Computed values

| Compound | Space group | Case | Theory | Remark | Highest-frequency Γ mode without LO–TO splitting [cm-1] |
|---|---|---|---|---|---|
| Sr3Li2Zn2As4 | P-3m1 | - | PET-MAD-S 1.6 (machine-learned potential) | without LO-TO splitting | 422 |
| Mg2In2S3Te2 | P-3m1 | - | MACE-MPA-0+D3(BJ) (machine-learned potential) | without LO-TO splitting | 388 |
| Pd7Sb | Fm-3m | - | PET-OMat-S (machine-learned potential) | without LO-TO splitting | 211 |
| HfZrS3Se | Pm | - | rev-vdW-DF2 | without LO-TO splitting | 312 |
| C7H11NO4 | P21 | at 2 GPa | rVV10 | without LO-TO splitting | 3451 |
| InGa6N4As3 | R3m | - | PET-OMat-S (machine-learned potential) | without LO-TO splitting | 584 |
| Rb2Na2Li2SbP | Pm | - | PET-MAD-S 1.6+D3(BJ) (machine-learned potential) | without LO-TO splitting | 543 |
| Rh4NiCu5 | P3m1 | - | MACE-MPA-0 (machine-learned potential) | without LO-TO splitting | 242 |